Computed values

| Formula | System | Functional | Remark | Energy barrier from the adsorbed state [eV] | E_TS − E_separated reactants [eV] | Reverse barrier from the adsorbed products [eV] |
|---|---|---|---|---|---|---|
| fluorinated α-Al2O3(0001), with 10.2 F per nm² | ligand transfer F* + HI → I* + HF, which hands I to a top Al atom (originally bonded to 2 O and 2 F), 1.37 nm² cell | RPBE//r2SCAN+rVV10 | r2SCAN+rVV10 missed its lab check on barriers; a lower path may exist; the starting site has a lower form | 0.45 | 0.71 | 0.08 |